[r2SCAN+rVV10 with HSE06 band edges] InAlSb2 in P-4m2, Mg on Al's site: trap level Et − Ev (0/−) = 0.03 eV, trap depth Ec − Et (0/−) = 1.23 eV
[r2SCAN with HSE06 band edges] LiGeBO4 in I-4, V_Ge defect: trap level Et − Ev (+/0) = 2.23 eV, trap depth Ec − Et (+/0) = 4.55 eV, trap level Et − Ev (3−/4−) = 4.75 eV, trap depth Ec − Et (3−/4−) = 2.04 eV